We ran MACE-MPA-0 (machine-learned potential) on tetragonal CaSc4Ni5 in P4/mmm and found that its elastic tensor component C44 is 33.21 GPa, its VRH Poisson's ratio is 0.308, its longitudinal wave velocity of the polycrystalline aggregate is 5.369 km s⁻¹, its transverse wave speed cT in a polycrystalline solid is 2.828 km s⁻¹ and its Debye temperature from elastic wave velocities is 367.9 K.
We ran PBEsol on a (110)-oriented surface of tetragonal ordered RuGe0.2Si0.8 in P4/mmm (8.3-Å-thick slab) and found that its workfunction is 4.96 eV.
When a neutral vanadium antisite on the Co site (next to 8 Si) in tetragonal VCo3Si5 in I-4m2 (supercell size: 36 atoms, reference: pure elements) is calculated with vdW-DF2 (remark: doubtful: it includes the strain energy of another functional's geometry), the formation enthalpy is 2.90 eV.
We ran PBEsol on a (110)-oriented surface of orthorhombic SrSn2Te3 in Pmc2_1 (8.0-Å-thick slab) and found that its surface energy γ is 0.35 J/m2.
We ran HISS on FePt2Ni in I-4m2 and found that its density of states within about 0.2 eV of the Fermi energy is 0.276 states/eV per atom, its spin polarization near the Fermi level is -22.26 % and its maximum local spin moment is 3.740 μB.
When the (010) surface of InGaAl3Sb5 in Imm2 (6.6 Å film) is calculated with HSE06, the surface energy γ is 0.59 J/m2.
When a (010)-oriented surface of monoclinic FrCuAs in C2/m (8.3-Å-thick slab) is calculated with PBEsol (remark: doubtful: the gap is so narrow that the bands may be crossed or inverted), the computed lowest direct band-gap energy E_dir is 0.090 eV.
We ran PBEsol on Rh replacing Zn in spinel ZnGa2O4 (dopant: Rh, 25%) and found that its cell spin magnetic moment is 3 μB and its maximum local spin moment is 1.865 μB.
When orthorhombic ordered Sb2Se0.5Te2.5 in Imm2 is calculated with SG4, the density of states within about 0.2 eV of the Fermi energy is 0.635 states/eV per atom.
We ran HSE06 on a neutral Ir antisite on the Ge site (5-fold site) in monoclinic IrGe2 in C2/m (36-atom simulation cell, Ge-rich chemical potentials) (remark: doubtful: it includes the strain energy of another functional's geometry) and found that its formation enthalpy is 2.65 eV.
We ran optB88-vdW on the (11-20) surface of Zr2TaMoC4 in R3m (8.0 Å film) and found that its density of states within about 0.2 eV of the Fermi energy is 0.356 states/eV per atom.
We ran N12 on a neutral Sr vacancy in orthorhombic ordered Ba0.5Sr0.5Ge in Pmc2_1 (calculated in a cell of 32 atoms) and found that its density of states within about 0.4 eV of the Fermi energy is 0.490 states/eV per atom.
When L12 Fe3Ga is calculated with r²SCAN, the density of states within about 0.2 eV of the Fermi energy is 0.393 states/eV per atom, the Fermi velocity averaged over the Fermi surface is 3.541 10⁵ m/s, the spin polarization near the Fermi level is -43.65 % and the maximum local spin moment is 2.586 μB. As measured, Fe3Ga (Fm-3m) has an ordered moment of 2.18 μB (for Fe, 298 K, site D).
When MnPdCo5Ni in Amm2 is calculated with PET-OMat-S (machine-learned potential), the transverse wave speed cT in a polycrystalline solid is 2.757 km s⁻¹ and the Debye temperature from elastic wave velocities is 403.0 K.
We ran r²SCAN on a (100)-oriented surface of orthorhombic Ru3Rh in Imm2 (5.4-Å-thick slab) and found that its density of states within about 0.2 eV of the Fermi energy is 1.445 states/eV per atom.
We ran r²SCAN on a (100)-oriented surface of tetragonal MgPt2Al in I4/mmm (4.1-Å-thick slab) and found that its mean nearest-neighbour distance is 2.556 angstrom, its film thickness (nucleus to nucleus) is 2.712 angstrom and its min. internuclear distance is 2.514 angstrom.